| Compound | Symmetry | System | Functional | Remark | Result |
|---|---|---|---|---|---|
| monoclinic HfO2 | P21/c | Al on Hf's site next to Sn on Hf's site, charge 0, spin 1/2, about C1 symmetry, nucleus: Sn with 7 O at 2.03 to 2.37 Å, part of the defect, 2.28 Å from the atom with the most spin | PBEsol on HSE06 geometries | a lower, rearranged state exists; the isotropic part lacks core polarization | isotropic ¹¹⁹Sn hyperfine coupling constant A_iso 129 MHz; axial component b of the tin-119 hyperfine tensor (A∥ = A_iso + 2b) 3.56 MHz |
| B- and P-doped silica glass with B:P:Si = 3:2:14 (simulated as Si28B6P4O75) | - | reaction P=O + HCl → P(Cl)-OH of one molecule with one P=O bond, at one 1.45 Å bond picked as typical, with the attacked P bonded to O at 1.45, O at 1.56, O at 1.56 and O at 1.58 Å, and the double bond's O to 1 P | r2SCAN+rVV10 | the glass is a bond-switching model; rough, as the saddle's unstable mode wasn't resolved; includes a lasting rearrangement of the glass | zero-point vibrational energy (ZPVE) correction to the saddle-point energy relative to the free molecule and the gas-free glass 0.11 eV |
| cassiterite (O2Sn) | - | Cr at the Sn position, charge 0, spin 1, about D2h symmetry, nucleus: Cr with 6 O at 1.93 to 1.96 Å, part of the defect and with the most spin | r2SCAN on HSE06 geometries | transition-metal guests' couplings missed their lab check; the orbital term is left out, and may be large; in a test radical the isotropic part was over 25% off the all-electron value | ⁵³Cr dipolar hyperfine coupling A_dip (A∥ = A_iso + 2A_dip) -8.36 MHz |
| bare Mo(110) | - | band of the antisymmetric deformation of CH3 bonded to C (the lower in wavenumber of 2 such; one mode per cell) at the reacting site after the step ZnEt2 → ZnEt* + Et*, 1.1 nm² cell | DFT-PBEsol | not checked against measurements; the product may have lower forms | infrared intensity I_⊥ (per cell, field perpendicular to the surface plane) 0.3 km/mol |